First-principles data

Calculations on S substituting for Te (next to 1 Ge and 2 Sb) in a sheet of GeSbTe3 (16.7% S) with MS0 yield a mean density of states in a window of roughly ±0.4 eV centred on E_F of 0.454 states/eV per atom.
With DFT-LDA, we obtain for a Pt dopant on a Cu site (Pt_Cu) (next to 2 Ag and 10 Cu) in intermetallic NiAg₂Cu₅ (space group Pmmm, orthorhombic) (1 in every 20 substituted) a mean density of states in a window of roughly ±0.4 eV centred on E_F of 0.444 states/eV per atom.
Calculations on ordered Mg₀.₆₂₅Zn₀.₃₇₅ (space group P6₃/mcm, hexagonal) with SCAN+rVV10 yield a mean density of states in a window of roughly ±0.4 eV centred on E_F of 0.342 states/eV per atom.
Calculations on an In dopant on an Ag site (In_Ag) (7-fold site) in LaAg₈Te₆ (lanthanum silver telluride) (space group R3̄, rhombohedral) (1 in every 16 substituted) with r2SCAN+rVV10 yield a mean density of states in a window of roughly ±0.4 eV centred on E_F of 0.138 states/eV per atom.
Calculations on CoNi7Si2Ge2 (space group Pm) with DFT-LDA yield a mean density of states in a window of roughly ±0.4 eV centred on E_F of 0.451 states/eV per atom.
With DFT (PBEsol), we obtain for an Au dopant on a Pt site (Au_Pt) (next to 8 Al, 2 Cu and 1 Pt) in intermetallic Pt₂NiCuAl₆ (space group Cm, monoclinic) (1 in every 6 substituted) a mean density of states in a window of roughly ±0.4 eV centred on E_F of 0.206 states/eV per atom.
Calculations on Sr₆Ga₅N (strontium gallium nitride) (space group R3̄c, rhombohedral) with optB86b-vdW yield a mean density of states in a window of roughly ±0.4 eV centred on E_F of 0.428 states/eV per atom.
With DFT-LDA, we obtain for a Cd dopant on a Sn site (Cd_Sn) (site 5 of 5) in intermetallic Y₂Rh₃Sn₅ (space group P2₁, monoclinic) (1 in every 20 substituted) a mean density of states in a window of roughly ±0.4 eV centred on E_F of 0.470 states/eV per atom.
Calculations on a Cd dopant on an In site (Cd_In) (next to 8 Ag and 4 In) in intermetallic Ag₅In₃ (space group Cmmm, orthorhombic) (1 in every 12 substituted) with DFT (PBEsol) yield a mean density of states in a window of roughly ±0.4 eV centred on E_F of 0.298 states/eV per atom.
With DFT (PBEsol), we obtain for TiCu3AgAl (space group Amm2) a mean density of states in a window of roughly ±0.4 eV centred on E_F of 0.341 states/eV per atom and a ΔH_mix relative to TiCu₄Al (Cmmm) and TiAg₄Al (Cmmm) of 38.43 meV/atom.
Calculations on Zn substituting for Al in TiMo5Al2 (space group P-4m2) (25% Zn) with r2SCAN+SOC yield a mean density of states in a window of roughly ±0.4 eV centred on E_F of 0.716 states/eV per atom.
Calculations on a neutral vacant Zr site (Va_Zr) (site 3 of 3) in Zr₂S₃ (zirconium sulfide) (space group C2/m, monoclinic) (30-atom simulation cell) with r2SCAN meta-GGA yield a mean density of states in a window of roughly ±0.4 eV centred on E_F of 0.335 states/eV per atom.